Calculated properties

Mg9V7O16 [C2/m]
functional: r2SCAN+U
shear modulus: 122 GPa
Young's modulus: 296 GPa

Mg2PdPt [I4/mmm, no. 139]
functional: DFT-r2SCAN
shear modulus: 49 GPa
Young's modulus: 130 GPa

Mn4HTe2Br3 [P21, no. 4]
functional: r2SCAN+rVV10
shear modulus: 11 GPa
Young's modulus: 27 GPa

CoNi2Cu [P4/mmm, no. 123]
functional: DFT-r2SCAN
shear modulus: 83 GPa
Young's modulus: 217 GPa